Calculated properties

PtTe (space group R-3m) | PBEsol | DOS near EF (about ±0.4 eV) 0.462 states/eV per atom
YAl₂Ge₂ (space group P-3m1) | PBEsol | DOS near EF (about ±0.4 eV) 0.291 states/eV per atom